{"formula": "MgRhZn", "sg": "#74", "xc": "HSE06", "lowest zone-centre optic mode frequency (negative when imaginary) [cm-1]": 39.46}
{"formula": "CdZn3STe3", "sg": "#160", "xc": "MS0", "E_f [eV/atom]": -0.48}
{"formula": "mercury(I) iodide", "sg": "#67", "xc": "HSE06+D3(BJ)", "density of states within about 0.2 eV of the Fermi energy [states/eV per atom]": 0.605, "mean Fermi speed [10⁵ m/s]": 4.144}
{"formula": "Ba4LiAg3P4", "sg": "#44", "xc": "MACE-MPA-0 (machine-learned potential)", "E_f [eV/atom]": -0.79}
{"formula": "PbB2HfSe6", "sg": "R-3", "xc": "LDA", "calculated minimum direct band gap [eV]": 1.009}
{"formula": "Pt2Zn2Si", "sg": "#164", "xc": "HSE06", "calculated bandgap energy [eV]": 0.00}
{"formula": "CoAl2Cu", "sg": "#123", "xc": "PBEsol", "calculated bandgap energy [eV]": 0.00}
{"formula": "Zr4Rh4As3P", "sg": "#215", "xc": "evGW0@r2SCAN", "calculated bandgap energy [eV]": 1.86}